breakdown of Hf(NH2)Br already adsorbed on Hf/N-terminated HfN(100) into HfBr* and NH2* was studied in harmonic transition-state theory on optB88-vdW//rev-vdW-DF2 (remark: the same calculation in rev-vdW-DF2 missed its lab check on barriers), where its log10 of the forward rate constant in s⁻¹ (200 °C) equals -3.4, its log10 of the forward rate constant in s⁻¹ (300 °C) equals -0.6, its log10 of the forward rate constant in s⁻¹ (400 °C) equals 1.4 and its log10 of the backward rate constant in s⁻¹ (300 °C, per site at unit coverages) equals 11.8.